Computed values

Compound & Symmetry & Case & Theory & Remark & Result \\
\hline
Se(NCO)⁺ formation from gaseous SeCl(NCO)⁺ by neutral loss of Cl & - & - & ωB97M-V//ωB97X-D3(BJ) & not checked against measurements & fragmentation energy at 0 K 2.53 eV \\
the gas-phase dissociation GeH4 → GeH3 + H & - & - & CCSD(T)//ωB97X-D3(BJ) & not checked against measurements & bond strength (BDE, 0 K) 3.61 eV \\
In/Nb co-substituted Pca2₁ HfO$_{2}$ (In on 12.5% of cation sites, Nb on 12.5% of cation sites) & - & zero stress, single Hf$_{24}$In$_{4}$Nb$_{4}$O$_{64}$ SQS cell, homogeneous polarization switching with polar and spacer layers interchanged & LDA & not checked against measurements & barrier height for polarization switching 94.1 meV per formula unit; total energy change on polarization reversal with the dopant configuration frozen 0.4 meV per formula unit; ½ΔP on switching, c-axis component 56.8 μC/cm2 \\
overlayer of SiCl on the Si-terminated hexagonal MoSi$_{2}$(10$\bar{1}$1) surface & - & 1.07 nm² surface supercell & RPBE//rev-vdW-DF2 & not checked against measurements & average formation energy ΔE$_{form}$ per adsorbed species at 0.9 adsorbates/nm², with gaseous SiH$_{4}$, HCl and H$_{2}$ as references -1.22 eV; average formation energy ΔE$_{form}$ per adsorbed species at 1.9 adsorbates/nm², with gaseous SiH$_{4}$, HCl and H$_{2}$ as references -1.23 eV; average formation energy ΔE$_{form}$ per adsorbed species at 2.8 adsorbates/nm², with gaseous SiH$_{4}$, HCl and H$_{2}$ as references -1.24 eV; average formation energy ΔE$_{form}$ per adsorbed species at 3.7 adsorbates/nm², with gaseous SiH$_{4}$, HCl and H$_{2}$ as references -1.10 eV; average formation energy ΔE$_{form}$ per adsorbed species at 4.7 adsorbates/nm², with gaseous SiH$_{4}$, HCl and H$_{2}$ as references -1.03 eV; average formation energy ΔE$_{form}$ per adsorbed species at 5.6 adsorbates/nm², with gaseous SiH$_{4}$, HCl and H$_{2}$ as references -0.97 eV \\
CaF$_{2}$ & No. 225 & Ca-site vacancy ($\mathrm{V_{Ca}}$), minimum-energy configuration at every charge state & DD-r2SCAN & not checked against measurements & relaxation volume ΔV$_{rel}$ of the -2 charge state, Fermi energy at the valence band edge 17.4 Å3; trace of the relaxation volume tensor for q = -2, E$_{F}$ at the CBM -5.3 Å3; dE_f/dε_∥ ((001) biaxial strain, tension positive, charge state -2, E$_{F}$ = E$_{VBM}$) -147 meV/%; strain derivative of the defect formation energy under uniaxial tension along [110], charge state -2, Fermi level at the VBM -41 meV/% \\
Be–Pt pair (neutral atoms, isolated) & - & lowest state identified, atoms colliding head-on, vs. initial relative kinetic energy & scalar-relativistic Hartree-Fock & not checked against measurements; lacks spin-orbit coupling, which matters here & minimum approach distance at an energy of 1 eV 1.535 Å; minimum approach distance at an energy of 3 eV 1.435 Å; minimum approach distance at an energy of 10 eV 1.253 Å; minimum approach distance at an energy of 30 eV 1.047 Å; minimum approach distance at an energy of 100 eV 0.804 Å \\
bare RuAl (110) substrate & - & C atom (bonded to 3 H and C; one of 2 alike) of intact adsorbed acetone, θ = 1.00 nm⁻² & r2SCAN ΔSCF on r2SCAN+rVV10 geometries & its lab check passed, but had no case like this & BE(C 1s) relative to the Fermi edge with single-line experimental calibration 284.53 eV \\
beta-Si$_{3}$N$_{4}$ & - & Si interstitial ($\mathrm{Si_{i}}$), total magnetic moment 1 μB for q = -3 and 0 μB for q = -4, metastable configuration at q = -3 & HSE06 & an unsure charge correction; such barriers missed their lab check, and real ones can be far lower & classical electron capture barrier at charge -3 from the configuration coordinate diagram 0.01 eV; E$_{b}$ (Marcus), electron capture, q = -3 0.01 eV \\
the reaction CH2CHCH* → CHCHCH* + H* on Al/Rh-terminated RhAl(110) & - & - & optB88-vdW//rev-vdW-DF2 & the same calculation in rev-vdW-DF2 missed its lab check & energy barrier for the surface reaction from the adsorbed initial state 0.58 eV \\
the aqueous cleavage of the Si-O bond of Si(OSiH3)2(OH)-OSiH3 (a cluster model of SiO2) by F⁻ with NH4⁺ & - & 3 further explicit waters, etchant at 1 mol/L, its parts already together, associative path & LC-ωPBE-D3(BJ)/SMD//B3LYP-D4 & this method missed its lab check & Gibbs free energy of activation ΔG‡ at 25 °C for the greatest climb from the reactants or any previously reached minimum 75.3 kJ/mol; log10 of the Eyring rate constant per bond (s⁻¹) at 25 °C and 1 M preassociated etchant -0.4 \\
Cu2O(100) with 5.6 bridging OH per nm² (a model of copper's native oxide) & - & reaction BuSH → SBu* + H* (by S-H scission; BuSH = butanethiol), 1.43 nm² cell & HSE06-D3(BJ)//r2SCAN+rVV10 & r2SCAN+rVV10 missed its lab check on barriers & barrier height measured from the adsorbed state 0.73 eV; ΔE‡ relative to the separated reactants -0.13 eV \\
amorphous InGaZnO4 & - & O atom (bonded to 2 In and 1 Ga; 3.51 Å from the defect) at an O vacancy holding two H (charge 0; as two H on metals; the missing O was bonded to 3 In and 1 Zn; nearest metals In at 1.8 Å, Zn at 2.0 Å, In at 2.2 Å, In at 2.6 Å and Ga at 3.5 Å) & r2SCAN & such values missed their lab check; a learned potential made the glass; includes a lasting rearrangement of the glass & C_Q (e²qQ/h) of ¹⁷O 5.89 MHz; asymmetry parameter η of the electric field gradient tensor 0.21 \\
bare TiN(100) & - & bis(cyclopentadienyl)ruthenium adsorbed on a full inhibitor layer of acetic acid (bound by AcOH → C2H3O2* + ½ H2; 5.6 per nm²), 1.78 nm² cell, gas at 10 Pa & transition-state theory on optB88-vdW//r2SCAN+rVV10 & not checked against measurements; with estimated vibrations & log10(equilibrium coverage) of the molecularly adsorbed species at 250 °C, as a fraction of sites and with reactions neglected -7.2 \\
the gas-phase dissociative ionization e⁻ + Co(CO)(NO)(NCMe) → Co(CO)(NO) + MeCN⁺ + 2 e⁻ & - & NCMe: acetonitrile & ωB97M-V//ωB97X-D3(BJ) & not checked against measurements; spin-contaminated & thermodynamic threshold energy at 0 K 12.93 eV \\
H–Re pair (neutral atoms, isolated) & - & pair energy minus the sum of the isolated-atom energies, lowest state found & scalar-relativistic ωB97M-V & not checked against measurements; lacks spin-orbit coupling, which matters here & E$_{int}$ at R = 0.45 Å 178.6 eV; E$_{int}$ at R = 0.5 Å 131.3 eV; E$_{int}$ at R = 0.6 Å 73.27 eV; E$_{int}$ at R = 0.7 Å 42.18 eV; E$_{int}$ at R = 0.8 Å 24.54 eV; E$_{int}$ at R = 0.9 Å 14.02 eV \\
gas-phase reaction RhCp(C2Me2)(CO) → RhCp(CO) + butyne & - & C2Me2: 2-butyne, butyne: 2-butyne & ωB97M(2)//PBE0-D3(BJ) & not checked against measurements; a ground state's spin is unsure & bond dissociation enthalpy (BDE) at 298 K 196.3 kJ/mol \\